Simulation summary

GAM gives an atomically thin sheet of InSiTe₃ (#162) (thickness 1 layer) a calculated smallest direct gap of 0.999 eV.

r2SCAN meta-GGA predicts that the point defect Vac(B)⁰ (site 4 of 5) in B₅N₂PAs₂ (#8) (30 atoms per supercell, pure elements as reference) (remark: doubtful: a reported test of magnetic order or of stability may not show what is said of it) has a defect formation energy of 0.45 eV.

PBE0-1/3 gives the point defect Pt(Mo) (site 1 of 2) in alpha-MoNiO₄ (1-in-4 replacement) a net spin moment of the cell of 8 μB and a largest spin moment on one atom of 1.747 μB.

DFT (PBEsol) predicts that ZnCd₂SeSTe (#8) has an energy of formation of -0.48 eV per atom.

BEEF-vdW gives Sc substituting for Hf in HfZr3Bi4 (Pmmn) (1 in 4) (remark: doubtful: it includes the strain energy of another functional's geometry) a substitution energy of -0.62 eV.

DFT (PBEsol) gives ordered In₀.₅Al₁.₅O₃ (#8) (remark: doubtful) a hole mass (harmonic mean over directions) of 1.491 m_e.

MACE-MPA-0 (machine-learned potential) gives Al₆CuLi₃Ni₂Zr₆ (#174) a transverse speed of sound in a polycrystal of 3.109 km/s and an elastic Debye temperature of 404.9 K.

PET-MAD-S 1.6+D3(BJ) (machine-learned potential) predicts that Rb₂TeBr₄I₂ (101) (#87) (film 19.1 angstroms in thickness) has a surface energy of 0.13 J/m².